DFT results

According to r2SCAN+rVV10+SOC, Ta2NbP3 (tantalum niobium phosphide) in No. 38 has a N(E) within ~0.2 eV of E_F of 0.151 states/eV per atom.

At the DFT (PBE) level, PbSi3CGe3 in R3m (on the lattice of SnSi3CGe3) shows a theoretical band gap of 0.00 eV.

At the GFN1-xTB (tight binding) level, C4GeSi5 in No. 160 (at 2.5 GPa) shows a mean atomic volume of 13.4 A^3/atom.

At the rigid-ion Morse (force field) level, TiZr3O8 (titanium zirconium oxide) in No. 139 (at 2 GPa) shows a mean atomic volume of 10.7 A^3/atom.

According to r2SCAN meta-GGA, BaCdMoO8W in No. 82 has an average electron effective mass of 0.93 m_e.

According to HSE06@PBE, RbKCd2F6 (rubidium potassium cadmium fluoride) in No. 225 has a theoretical band gap of 4.99 eV.

According to rev-vdW-DF2, GeS2Sn in No. 31 (remark: doubtful) has an average electron effective mass of 0.27 m_e.

According to DFT (PBE), AgNiAsCl in R3m (+0.8% biaxial strain in the (0001) plane) has a cell length a of 3.449 Å, a c of 21.93 Å, a volumetric mass density of 6.104 g cm⁻³, a ⟨d_NN⟩ of 2.461 Å, a shortest Cl–neighbor distance in the first coordination shell of 2.476 Å and a maximum first-shell Cl–neighbour separation r_max of 2.591 Å.

According to DFT (PBE), Sc3Ta3Al2N2 in Amm2 (remark: doubtful: it includes the strain energy of another functional's geometry) has a formation energy from the elements of -0.77 eV per atom.

At the HSE06@PBE level, a two-dimensional structure of InGaSe2 (indium gallium selenide) (remark: doubtful) shows an ionization energy of 6.31 eV.

According to WC, BaSr3F8 (barium strontium fluoride) in No. 166 (+1% (0001) biaxial strain) has a theoretical direct gap E_g,dir of 6.921 eV.

At the PBE+D3(BJ) level, AlAs3B2 in No. 187 (at 6 GPa) shows a N(E) within ~0.4 eV of E_F of 0.261 states/eV per atom.

According to PBE0, titanium dioxide (anatase) ((001)-plane biaxial strain: +2.4%, cell clamped out of plane) has a theoretical band gap of 4.19 eV. As measured, unstrained TiO2 (anatase, I41/amd) has a band gap of 3.2 eV (bulk value).

According to LAK, MgCd2ZnSe4 (magnesium cadmium zinc selenide) in No. 160 has a theoretical band gap of 1.84 eV.

According to rev-vdW-DF2, zinc-blende SiGe in F-43m has a Voigt–Reuss–Hill shear modulus of 55.17 GPa, a Hill Young's modulus E_H of 132.2 GPa, an elastic constant C11 of 128.5 GPa, an elastic constant C12 of 45.36 GPa and an elastic constant C44 of 66.68 GPa.

According to MACE-MPA-0+D3(BJ) (machine-learned potential), InGaAlSb3 (indium gallium aluminum antimonide) in No. 8 (initial space group Cm, form 1) has a mean atomic volume of 30.7 A^3/atom.

At the DFT (PBEsol) level, Mg2STe in No. 156 shows an elastic constant C33 of 64.71 GPa, an elastic constant C44 of 12.00 GPa, a VRH Poisson's ratio of 0.358, a longitudinal wave speed c_L in a polycrystal of 4.444 km/s, a polycrystalline shear wave velocity of 2.092 km/s and a Θ_D (elastic) of 232.2 K.

According to DFT (PBEsol), intermetallic MgZn in No. 187 (+1.5% (0001) biaxial strain) (remark: without LO-TO splitting) has a highest optical phonon frequency at Γ of 299 cm-1.

At the PBE+D3(BJ) level, a sheet of AsI3 shows a theoretical band gap of 2.27 eV.

At the DFT (PBEsol) level, CdSnHg2Se4 (cadmium tin mercury selenide) in No. 47 shows a formation energy from the elements of -0.30 eV per atom.

At the DFT (PBE) level, Cd3Ga2SnO8 (cadmium gallium tin oxide) in No. 8 (-1% (100) biaxial strain) (remark: doubtful) shows a hole eff. mass (directional harmonic avg.) of 1.457 m_e.

At the r2SCAN meta-GGA level, intermetallic Nb4W3Mo in No. 6 shows a mean atomic volume of 16.7 A^3/atom.

According to DFT-LDA, KIn2CP in P4mm (-2.25% biaxial strain in the (110) plane, other dimensions held) (remark: doubtful: it relaxed to a cell whose proportions differ from the given one's by over 8%) has a N(E) within ~0.2 eV of E_F of 0.224 states/eV per atom, an energy difference ΔE with respect to the unstrained lattice of 7.104 meV per atom and an average in-plane stress (tensile positive) of -2.194 GPa.

At the r2SCAN meta-GGA level, Ge3Si in No. 115 shows a theoretical band gap of 0.64 eV.

At the SCAN level, LaScF6 (lanthanum scandium fluoride) in No. 10 shows a formation energy from the elements of -4.23 eV per atom.

According to PET-OMat-S (machine-learned potential), LiAgIn2S4 (lithium silver indium sulfide) in No. 82 has a Voigt–Reuss–Hill shear modulus of 16.98 GPa, a Hill Young's modulus E_H of 44.98 GPa, an elastic constant C11 of 55.77 GPa, an elastic constant C12 of 35.29 GPa, an elastic constant C13 of 36.43 GPa and an elastic constant C33 of 57.13 GPa.

At the DFT (PBE) level, TaNbGe (tantalum niobium germanide) in No. 156 shows a N(E) within ~0.2 eV of E_F of 0.531 states/eV per atom, a Fermi-surface average of v_F of 4.136 10⁵ m/s, a Voigt–Reuss–Hill shear modulus of 34.26 GPa, a Hill Young's modulus E_H of 95.76 GPa, an elastic constant C11 of 192.7 GPa and an elastic constant C12 of 120.0 GPa.

According to r2SCAN meta-GGA, manganese dioxide (MnO2) in No. 102 (under uniaxial strain of +0.5% in the [110] direction) has an avg. transverse strain ε_T of -0.078 %.

According to MACE-MPA-0+D3(BJ) (machine-learned potential), rock-salt magnesium telluride has a compression modulus of 47 GPa.

According to r2SCAN meta-GGA, MgCd2S3 (magnesium cadmium sulfide) in No. 186 has a cell length a of 4.116 Å, a c of 20.04 Å, a volumetric mass density of 3.901 g cm⁻³, a ⟨d_NN⟩ of 2.497 Å, a shortest S–neighbor distance in the first coordination shell of 2.448 Å and a maximum first-shell S–neighbour separation r_max of 2.552 Å.

At the DFT (PBE) level, Ge6Si5Sn in No. 5 shows a mean atomic volume of 23.3 A^3/atom.

According to DFT (PBE), Ba2GdSbO6 in Fm-3m has a compression modulus of 127 GPa.